## bulk diffusion of Ag in fcc Cu
RPBE results
remark: the same calculation in r2SCAN missed its lab check
energy barrier for migration of the pair formed by Ag on a Cu site and a Cu vacancy: 0.69 eV